Calculated properties

Calculations on the band of the symmetric C-H stretch of CH3 bonded to Pt (3 modes per cell) at the reacting site after the step Pt(MeCp)Me3 → C9H15Pt* + H* (Pt(MeCp)Me3 dissociates at a C-H bond of the ring's methyl) on Ru(0001) with a (2×2) O adlayer at quarter-monolayer coverage in hcp hollows (computational cell 1.0 nm² in area) with PBEsol (remark: the product may have lower forms) yield an average interatomic distance in the bonds that stretch of 1.103 Å.

Calculations on the band of the O-H stretch of hydrogen-bonded OH bonded to two Hf (the higher in wavenumber of 2 such; one mode per cell) at the reacting site after the step O-H* + O-Hf(OH)3* → (O)2Hf(OH)2* + H2O (earlier: HfCl4 binds at O-H and loses Cl as HCl, then H2O replaces the grafted group's Cl with OH, releasing HCl (three times)) on hydroxylated monoclinic HfO2(-111) slab carrying 2.3 bridging and 2.3 terminal OH groups per square nanometer (computational cell 1.3 nm² in area) with rev-vdW-DF2 (remark: the product may have lower forms) yield an average interatomic distance in the bonds that stretch of 0.981 Å.

With PBEsol, we obtain for the band of the antisymmetric Al-C stretch of CH3 bonded to two Al (mixed with the symmetric Al-C stretch of CH3 bonded to Al; one mode per cell) at the reacting site after the step O-SiMe3* + Al2Me6 → O-Al2Me5* + SiMe4 (earlier: SiMe3(NMe2) binds at O-H and loses NMe2 as HNMe2) on OH-terminated α-cristobalite SiO2(101) with 4.9 single Si-OH groups per nm² (computational cell 1.6 nm² in area) (remark: the product may have lower forms) an average interatomic distance in the bonds that stretch of 2.039 Å.

Calculations on the band of the Si-C stretch of CH2 bonded to C and Si (one mode per cell) at the reacting site after the step Si-H* + Si(nPr)Cl3 → Si-Si(nPr)Cl2* + HCl on H-terminated Si(100)-(2×1) (one H per dimer atom) (computational cell 1.2 nm² in area) with r2SCAN+rVV10 (remark: the product may have lower forms) yield an average interatomic distance in the bonds that stretch of 1.861 Å, a bond-projected interatomic force constant in Cartesian coordinates of 14.1 eV/Å² and a contribution of the assigned motion to the band of 64 %.

Calculations on the band of the O-H stretch of OH bonded to Ga and In (one mode per cell) at the reacting site before the step O-H* + MoO2Cl2 → O-MoO2Cl* + HCl on amorphous InGaZnO4 surface model (OH coverage = 6.9 nm⁻²) (computational cell 1.2 nm² in area) with rev-vdW-DF2 (remark: one small patch, and a learned potential made the glass) yield an average interatomic distance in the bonds that stretch of 0.975 Å.

With rev-vdW-DF2, we obtain for the band of the C-C stretch of CH3 bonded to C (mixed with the bend of CH bonded to two C and O; rock of CH3 bonded to C; the higher in wavenumber of 2 such; one mode per cell) at the reacting site after the step AlMe2(OiPr) → AlMe(OiPr)* + Me* on clean Mo(110) (computational cell 1.1 nm² in area) (remark: the product may have lower forms) an average interatomic distance in the bonds that stretch of 1.515 Å.

With rev-vdW-DF2, we obtain for the band of the Mo-Cl stretch of Cl bonded to Mo (one mode per cell) at the reacting site before the step MoO2Cl* → MoO2* + Cl* (earlier: MoO2Cl2 dissociates at its bond to Cl) on bare Ir(111) (1.0 nm² cell) an average interatomic distance in the bonds that stretch of 2.261 Å.

With PBEsol, we obtain for the band of the symmetric N-H stretch of NH2 bonded to Hf (one mode per cell) at the reacting site before the step N-Hf(NH2)(NEtMe)2* + NH3 → N-Hf(NH2)2(NEtMe)* + HNEtMe (earlier: Hf(NEtMe)4 binds at N-H and loses NEtMe as HNEtMe, then NH3 replaces the grafted group's NEtMe with NH2, releasing HNEtMe) on (0001)-oriented β-Si3N4 with 6.0 NH2 and 6.0 NH surface species per nm² (computational cell 1.5 nm² in area) an average interatomic distance in the bonds that stretch of 1.023 Å.

Calculations on the band of the symmetric N-C stretch of CH3 bonded to N (3 modes per cell) at the reacting site after the step Ge-H* + Hf(NMe2)4 → Ge-Hf(NMe2)3* + HNMe2 on H-passivated Ge(111) surface with one H bonded to each top-layer Ge (computational cell 1.2 nm² in area) with rev-vdW-DF2 (remark: the product may have lower forms) yield an average interatomic distance in the bonds that stretch of 1.457 Å.